| Crystal | Symmetry | Case | Functional | Result |
|---|---|---|---|---|
| Pd2SnGe | Pmn21 | - | SevenNet-0 (machine-learned potential) | isotropic shear modulus μ (Hill approximation) 16.29 GPa; modulus of elasticity (Hill average) 46.44 GPa; polycrystalline Poisson's ratio ν (Hill average) 0.425; polycrystalline longitudinal elastic wave velocity v_l 3.701 km s⁻¹; isotropic aggregate V_S 1.333 km s⁻¹; Debye temperature from elastic constants 171.1 K |
| tetragonal TiTaRu2 | P4/mmm | neutral Ta_{Ru}, 32-atom cell, from the pure elements | DFT-PBE | E_form 0.34 eV |